formula  system  method  remark  log10 of the zero-point-energy-corrected forward reaction frequency in Hz (s⁻¹) at 125 °C  log10 of the zero-point-energy-corrected forward reaction frequency in Hz (s⁻¹) at 400 °C  log10 of the backward rate constant in s⁻¹, including ZPE correction, at 125 °C  log10 of the backward rate constant in s⁻¹, including ZPE correction, at 400 °C
C DB with three Si nearest neighbours near the interface of SiO2/4H-SiC, polar faces  0.8 Å into the 4H-SiC from interface 2, the C face, (000-1), of 4H-SiC against SiO2, total charge 0, reaction: C-H + H2O → C-OH + H2  r2SCAN + transition-state theory with a kT/h prefactor  one path at one site in one model; a lower spin state wasn't relaxed; not checked against measurements  -60.9  -30.5  -35.0  -15.2